Calculations on CsTl2Bi [Pmmn] with r2SCAN+rVV10 yield a Bi 6s-band center vs. EF (occupied states) of -10.66 eV, an electron occupation of the 6p subshell per bismuth atom of 3.5 and a Bi 6p-band center vs. EF (occupied states) of -2.17 eV.
With r2SCAN meta-GGA, we obtain for La2Co3RuP4 [P-4m2] a Ru 4d-band center vs. EF (occupied states) of -2.92 eV, an electron occupation of the 3p subshell per phosphorus atom of 3.6 and a P 3p-band center vs. EF (occupied states) of -4.41 eV.
Calculations on Ag7BiSe6 [R3] with r2SCAN meta-GGA yield a Se 4p-band center vs. EF (occupied states) of -2.61 eV.
With r2SCAN meta-GGA, we obtain for Y4AuCSb [Cmcm] a Sb 5s-band center vs. EF (occupied states) of -9.80 eV, an electron occupation of the 5p subshell per antimony atom of 3.9 and a Sb 5p-band center vs. EF (occupied states) of -2.97 eV.
Calculations on La6Bi5Te [C2/m] with r2SCAN+rVV10 yield a Bi 6p-band center vs. EF (occupied states) of -2.18 eV, an electron occupation of the 5s subshell per tellurium atom of 1.6, a Te 5s-band center vs. EF (occupied states) of -11.94 eV, an electron occupation of the 5p subshell per tellurium atom of 4.5 and a Te 5p-band center vs. EF (occupied states) of -3.71 eV.
Calculations on Y6BiAs2Se3 [C2/m] with r2SCAN+rVV10 yield an As 4s-band center vs. EF (occupied states) of -11.49 eV, an electron occupation of the 4p subshell per arsenic atom of 3.9, an As 4p-band center vs. EF (occupied states) of -3.40 eV, an electron occupation of the 4p subshell per selenium atom of 4.7 and a Se 4p-band center vs. EF (occupied states) of -4.96 eV.
With r2SCAN+rVV10, we obtain for LaSnSe [P4/nmm] a Sn 5p-band center vs. EF (occupied states) of -2.21 eV, an electron occupation of the 4p subshell per selenium atom of 4.5 and a Se 4p-band center vs. EF (occupied states) of -2.91 eV.
With r2SCAN meta-GGA, we obtain for Pa6C5H [C2/m] a H 1s-band center vs. EF (occupied states) of -5.72 eV.
Calculations on InTiSe2 [P-6m2] with r2SCAN meta-GGA yield a Se 4p-band center vs. EF (occupied states) of -3.24 eV.
With r2SCAN meta-GGA, we obtain for La2Fe2Ge2C [C2/m] a Ge 4s-band center vs. EF (occupied states) of -8.73 eV, an electron occupation of the 4p subshell per germanium atom of 3.0, a Ge 4p-band center vs. EF (occupied states) of -2.58 eV, an electron occupation of the 2p subshell per carbon atom of 3.2 and a C 2p-band center vs. EF (occupied states) of -3.33 eV.
With r2SCAN+rVV10, we obtain for YbAgSe2 [P212121] a Se 4p-band center vs. EF (occupied states) of -2.39 eV.
Calculations on ordered CdSnSb1.5As0.5 [C2] with r2SCAN+rVV10 yield an As 4p-band center vs. EF (occupied states) of -2.90 eV.
With r2SCAN+rVV10, we obtain for Ba2AsSe4 [P21/m] a Se 4p-band center vs. EF (occupied states) of -2.52 eV.
With r2SCAN+rVV10, we obtain for InW3Te3 [P63/m] a Te 5s-band center vs. EF (occupied states) of -12.17 eV, an electron occupation of the 5p subshell per tellurium atom of 4.3 and a Te 5p-band center vs. EF (occupied states) of -3.78 eV.
Calculations on Ba5AcS6 [C2/m] with r2SCAN+rVV10 yield a S 3p-band center vs. EF (occupied states) of -3.84 eV.
Calculations on SrLa3Co8P8 [P4/mmm] with r2SCAN meta-GGA yield a P 3p-band center vs. EF (occupied states) of -4.43 eV.
With r2SCAN meta-GGA, we obtain for Ta4V2C3As3 [C2/c] an As 4s-band center vs. EF (occupied states) of -12.18 eV, an electron occupation of the 4p subshell per arsenic atom of 3.7 and an As 4p-band center vs. EF (occupied states) of -4.33 eV.
Calculations on Cu2SnGeAs4 [I-4] with r2SCAN meta-GGA yield a Ge 4s-band center vs. EF (occupied states) of -9.26 eV, an electron occupation of the 4p subshell per germanium atom of 2.4, an electron occupation of the 4s subshell per arsenic atom of 1.7, an As 4s-band center vs. EF (occupied states) of -10.93 eV, an electron occupation of the 4p subshell per arsenic atom of 3.7 and an As 4p-band center vs. EF (occupied states) of -3.06 eV.
Calculations on Y4AsTe2Se [P2/m] with r2SCAN+rVV10 yield a Te 5s-band center vs. EF (occupied states) of -12.63 eV, an electron occupation of the 5p subshell per tellurium atom of 4.6, a Te 5p-band center vs. EF (occupied states) of -4.23 eV, an electron occupation of the 4p subshell per selenium atom of 4.6 and a Se 4p-band center vs. EF (occupied states) of -5.27 eV.
Calculations on La5SbSe4 [Immm] with r2SCAN+rVV10 yield a Sb 5p-band center vs. EF (occupied states) of -2.55 eV, an electron occupation of the 4p subshell per selenium atom of 4.5 and a Se 4p-band center vs. EF (occupied states) of -4.39 eV.
Calculations on URuSb2 [P4/nmm] with r2SCAN meta-GGA yield a Sb 5s-band center vs. EF (occupied states) of -9.71 eV, an electron occupation of the 5p subshell per antimony atom of 3.2 and a Sb 5p-band center vs. EF (occupied states) of -3.39 eV.
With r2SCAN+rVV10, we obtain for TlAuS2 [P4/mbm] a S 3p-band center vs. EF (occupied states) of -3.43 eV.
With r2SCAN+rVV10, we obtain for AgSn5Te6 [C2/m] a Te 5s-band center vs. EF (occupied states) of -11.36 eV, an electron occupation of the 5p subshell per tellurium atom of 4.3 and a Te 5p-band center vs. EF (occupied states) of -2.89 eV.
With r2SCAN+rVV10, we obtain for Ba2UCd2As4 [C2/m] a Cd 4d-band center vs. EF (occupied states) of -9.26 eV, an electron occupation of the 4s subshell per arsenic atom of 1.7, an As 4s-band center vs. EF (occupied states) of -10.57 eV, an electron occupation of the 4p subshell per arsenic atom of 4.3 and an As 4p-band center vs. EF (occupied states) of -2.40 eV.
Calculations on gallium bismuthide [P4/nmm] with r2SCAN+rVV10 yield a Bi 6p-band center vs. EF (occupied states) of -2.92 eV.
Calculations on HfSnS2 [R-3m] with r2SCAN meta-GGA yield a S 3p-band center vs. EF (occupied states) of -4.42 eV.
With r2SCAN+rVV10, we obtain for SiTeSe [C2/m] a Se 4p-band center vs. EF (occupied states) of -3.39 eV.
With r2SCAN+rVV10, we obtain for La2MgCBi [P4/mmm] a Bi 6s-band center vs. EF (occupied states) of -11.16 eV, an electron occupation of the 6p subshell per bismuth atom of 3.7 and a Bi 6p-band center vs. EF (occupied states) of -2.74 eV.
Calculations on Bi2AsSe [P2/c] with r2SCAN+rVV10 yield an As 4p-band center vs. EF (occupied states) of -3.06 eV, an electron occupation of the 4p subshell per selenium atom of 4.4 and a Se 4p-band center vs. EF (occupied states) of -3.60 eV.
Calculations on Y8CSe4S3 [R-3m] with r2SCAN meta-GGA yield a S 3p-band center vs. EF (occupied states) of -5.64 eV.
Calculations on BaCeNiSe4 [P21/m] with r2SCAN+rVV10 yield a Ni 3d-band center vs. EF (occupied states) of -2.50 eV, an electron occupation of the 4p subshell per selenium atom of 4.7 and a Se 4p-band center vs. EF (occupied states) of -2.71 eV.
Calculations on Na3Ce2CrS6 [C2/m] with r2SCAN meta-GGA yield a S 3p-band center vs. EF (occupied states) of -3.45 eV.